InHfRu2 (Fm-3m) was studied in DFT (r2SCAN), where its mean Ru Bader volume equals 19.1 Å³, its mean Hf Bader volume equals 12.7 Å³ and its mean In Bader volume equals 15.3 Å³.
InTaSe2 (P-6m2) was studied in DFT (r2SCAN), where its mean In Bader volume equals 28.1 Å³, its mean Ta Bader volume equals 14.2 Å³ and its mean Se Bader volume equals 25.0 Å³.
Co2Mg9Y6 (Pnnm) was studied in DFT (r2SCAN), where its mean Y Bader volume equals 21.4 Å³, its mean Mg Bader volume equals 22.9 Å³ and its mean Co Bader volume equals 31.9 Å³.
Within DFT (r2SCAN), SbF3 (P212121) is found to have a mean Sb Bader volume of 18.7 Å³ and a mean F Bader volume of 15.3 Å³.